Simulation summary

compound  case  functional  internuclear distance of the scissile Si–Sb bond to the leaving group [Å]  absolute value of the imaginary frequency [cm^-1]  Si-O distance (forming bond) [Å]  angle between the forming bond and the leaving-group bond [°]
third transition state in the aqueous oxidation of the Si-Sb bond of SiH2(OH)-SbH2 (a cluster model of antimony-doped silicon) by peracetic acid  3 further explicit waters, etchant at 1 mol/L, multistep oxidation; at this point: Si-O forms and Si-Sb breaks  B3LYP-D4/C-PCM  2.820  59  3.110  140